Simulation summary

Crystal	Symmetry	Functional	Result
LaNiSi	P6₃/mmc, no. 194	r2SCAN	reflectance (450 nm) 45 %; reflectance (550 nm) 48 %; reflectance (633 nm) 45 %; reflectance (650 nm) 46 %
HfSnO₄	I4₁/a, no. 88	r2SCAN	field gradient Vzz (O) 6.13 ×10²¹ V/m²; field gradient's asymmetry (O) 0.36; quadrupole coupling size (O) 3.80 MHz; highest NQR line (O) 1.11 MHz